PET-MAD-S 1.6 (machine-learned potential) run on YInGa2N4 in I-4 finished: atomic volume = 13.9 A^3/atom
HISS run on TiAl5 in R-3c finished: theoretical band-gap energy = 0.00 eV
rSCAN run on Rb2MnCl4Br2 in I4/mmm finished: theoretical band-gap energy = 0.85 eV
DFT (LDA) run on BeMg3Se2Te2 in Pmm2 finished: theoretical direct gap E_g,dir = 1.778 eV
DFT (r2SCAN) run on SiGeO4 in I-4, 1 + 1 superlattice finished: mean κ_lat (T = 300 K) = 14.01 W/mK, basal-plane (⊥ c) lattice thermal conductivity at room temperature = 15.59 W/mK, lattice thermal conductivity parallel to c (300 K) = 10.85 W/mK, average κ_L at room temperature (isotopically pure) = 14.15 W/mK
DFT (r2SCAN) run on Li2ZnCdIn2Se6 in P1 finished: theoretical band-gap energy = 1.66 eV
DFT (r2SCAN) run on YScS4 in P-1 finished: ω_max(Γ) of the simulation cell = 523.6 cm^-1, mixing enthalpy with respect to C2/m YS2 and C2/m ScS2 = 14.17 meV/atom
r²SCAN+rVV10 run on WV2C3 in Amm2 finished: density of states N(E) averaged over approximately E_F ± 0.2 eV = 0.478 states/eV per atom, spin polarisation in the vicinity of the Fermi level = -27.60 %, maximum local spin moment = 0.628 μB
r²SCAN+rVV10 run on Sn2PbGeSe8 in P2/m, +3% shear deformation between [100] and [010] finished: density of states N(E) averaged over approximately E_F ± 0.4 eV = 0.483 states/eV per atom
DFT (PBEsol) run on HfYB4 in Pmmm finished: aggregate compressional wave velocity V_P = 7.764 km/s, transverse elastic wave velocity in the polycrystal = 5.031 km/s, Debye temperature from elastic constants = 745.2 K
DFT (PBEsol) run on BaAgPSe3 in P21/m finished: atomic volume = 23.8 A^3/atom
vdW-DF-cx run on WRuCu2 in Ama2 (remark: doubtful: it includes the strain energy of another functional's geometry) finished: enthalpy of formation = 0.24 eV per atom
PBEsol+SOC run on MgScAu2 in P63/mmc finished: density of states N(E) averaged over approximately E_F ± 0.2 eV = 0.642 states/eV per atom
hybrid DFT (HSE06) run on MgGeP2 in I-42d finished: min. optical phonon freq. at Γ (imag. as negative) = 115.0 cm^-1
revTPSS run on IrIn2 in Fm-3m finished: atomic volume = 21.1 A^3/atom
MEAM (force field) run on isoferroplatinum (FePt3), +3% [110] uniaxial strain (remark: not the ground state) finished: E_strained − E_unstrained = 6.737 meV/atom, σ_uniaxial (tensile > 0) = 4.716 GPa